Calculated properties

[r2SCAN] CsSmHf₂O₆ (Pmc2₁): atomic volume = 14 A^3/atom
[r2SCAN] NiPdZn₂ (Pmmm): density = 9.62 g/cm^3, energy relative to competing phases = 20 meV per atom, energy of cohesion = 3.33 eV atom⁻¹, N(EF) = 0.26 per eV per atom
[PBEsol] LiPt₃Cd₂ (P4/mmm): magnetic moment = 0.0 μB/atom
[r2SCAN] KOCN (Ima2): atomic volume = 16 A^3/atom
[r2SCAN] Ti₄AlSiC₂ (P6̄m2): flat-surface absorptance averaged over the solar spectrum = 47 %, −ε1/ε2 at 532 nm = 0.00, reflectance at 532 nm = 45 %, visible light transmission (VLT) at 10 nm film thickness = 29 %, reflectance contrast between polarisations at 532 nm = 1 points
[r2SCAN] LiBiS₂ (Pnma) (remark: without LO-TO splitting): maximum zone-center phonon frequency (no LO-TO splitting) = 426 cm^-1
[r2SCAN] CsRbWO₄ (P3̄m1): density = 4.72 g/cm^3, energy relative to competing phases = 35 meV per atom, energy of cohesion = 5.30 eV atom⁻¹
[r2SCAN+rVV10] Sc₄AgC₂I (P2/m): magnetic moment = 0.1 μB/atom